- Sn2Si6Ge5C3 (C2): PBEsol (remark: doubtful: it includes the strain energy of another functional's geometry) energy of mixing ΔE_mix (reference states: SnSi3Ge4 and SnSi3C4, both in space group Amm2) 373.4 meV/atom